Compound, Symmetry, Method, Energy of formation [eV per atom]
ordered Mg0.2Zn0.8Se, I-4, r2SCAN meta-GGA, -0.97